Computed values

MACE-MPA-0+D3(BJ) (machine-learned potential) predicts that a neutral N vacancy (site 3 of 4) in alpha-germanium nitride (28-atom host supercell, N-rich regime) has a formation enthalpy of 2.15 eV.

PET-OMat-S+D3(BJ) (machine-learned potential) gives a neutral P vacancy (site 3 of 3) in Ga3AlP3As [R3m] (32-atom cell, from the pure elements) a formation enthalpy of 3.29 eV.

PET-OMat-S (machine-learned potential) gives neutral Zr on the Nb site in ZrNbCN [R3m] (28-atom supercell, referenced to the pure elements) a formation enthalpy of -1.26 eV.

PBE+D3(BJ) gives a neutral S vacancy (next to 2 Bi) in BiSb3S3Te3 [Cm] (30-atom cell, from the pure elements) a formation enthalpy of 1.40 eV.

PW91 gives a neutral O interstitial in wurtzite AlP [P63mc] (48-atom cell, P-rich) (remark: doubtful: it includes the strain energy of another functional's geometry) a formation enthalpy of -1.57 eV.

SevenNet-l3i5 (machine-learned potential) predicts that a neutral B vacancy (site 2 of 2) in AlBN2 [Cm] (under -0.5% of biaxial strain in the (001) plane (on the ordered crystal's own axes), 32-atom cell, from the pure elements) has a formation enthalpy of 6.65 eV.

PBE gives a neutral N vacancy (next to 2 Ti and 4 Zr) in ordered Zr1.5Ti0.5N [Amm2] (24-atom supercell, referenced to the pure elements) a formation enthalpy of 3.98 eV.

PBE gives a neutral Cu vacancy (11-fold site) in AgCu4Al5 [C2/m] (30-atom cell, from the pure elements) a formation enthalpy of 0.84 eV.

SevenNet-0+D3(BJ) (machine-learned potential) gives a neutral O vacancy (site 3 of 4) in Sn3GeO8 [Pmmm] (24-atom cell, from the pure elements) a formation enthalpy of 4.66 eV.

MACE-MPA-0 (machine-learned potential) gives a neutral Se vacancy (site 3 of 3) in TiSn2S3Se3 [P3m1] (36-atom supercell, referenced to the pure elements) (remark: doubtful: it includes the strain energy of another functional's geometry) a formation enthalpy of 1.08 eV.

r²SCAN predicts that a neutral Ag vacancy (next to 12 Ag) in Ag3In [P-3m1] (36-atom host supercell, Ag-rich regime) has a formation enthalpy of 1.00 eV.

PBE predicts that a neutral N vacancy (next to 4 Sc and 2 Y) in Sc4YN5 [C2/m] (50-atom supercell, referenced to the pure elements) has a formation enthalpy of 2.99 eV.

rVV10 predicts that a neutral Se vacancy (site 4 of 4) in ordered W0.75Mo0.25Se2 [Imm2] (24-atom supercell, referenced to the pure elements) has a formation enthalpy of 2.86 eV.

PBEsol gives a neutral In vacancy in InAs (indium arsenide) [P3m1] (36-atom supercell at +2% equibiaxial strain parallel to (0001), In-rich growth conditions) (remark: doubtful) a formation enthalpy of 3.49 eV.

PBEsol gives a neutral Ga vacancy (site 1 of 2) in ordered Ga0.5Al0.5As [P1] (32-atom supercell, referenced to the pure elements) (remark: doubtful) a formation enthalpy of 3.62 eV.

r²SCAN predicts that a neutral N vacancy (site 3 of 8) in ordered Si0.5Ge2.5N4 [Pm] (28-atom supercell, referenced to the pure elements) (remark: doubtful: it includes the strain energy of another functional's geometry) has a formation enthalpy of 2.94 eV.

revTPSS gives a neutral Zn vacancy (site 1 of 2) in Mg2CdZn2O5 [R3m] (30-atom supercell, referenced to the pure elements) (remark: doubtful: it includes the strain energy of another functional's geometry) a formation enthalpy of 5.76 eV.

PET-OMAD-S (machine-learned potential) gives a neutral Al vacancy in D019 yttrium trialuminide (24-atom host supercell, Y-rich regime) a formation enthalpy of 0.83 eV.

PBE+D3(BJ) gives a neutral Se interstitial in Mo2S3Se [P-3m1] (36-atom cell, from the pure elements) a formation enthalpy of 2.24 eV.

r²SCAN predicts that a neutral Be vacancy in α-beryllium bromide (30-atom host supercell, Br-rich regime) (remark: doubtful: it includes the strain energy of another functional's geometry) has a formation enthalpy of 1.03 eV.

SCAN predicts that a neutral native Li interstitial in LiAuS [Fddd] (24-atom supercell, referenced to the pure elements) (remark: doubtful: it includes the strain energy of another functional's geometry) has a formation enthalpy of 0.20 eV.

vdW-DF-C09 predicts that neutral Ga on the Se site (site 2 of 3) in ordered GaSe0.75S0.25 [R3m] (32-atom supercell, referenced to the pure elements) (remark: doubtful: it includes the strain energy of another functional's geometry) has a formation enthalpy of 2.97 eV.

MACE-MPA-0 (machine-learned potential) gives neutral Na on the Li site in LiNaAg2O2 [C2/c] (24-atom supercell, referenced to the pure elements) a formation enthalpy of 0.54 eV.

PBEsol gives a neutral Te vacancy (next to 3 Pb and 3 Sn) in PbCdSnTe3 [P3m1] (24-atom supercell, referenced to the pure elements) (remark: doubtful) a formation enthalpy of 1.83 eV.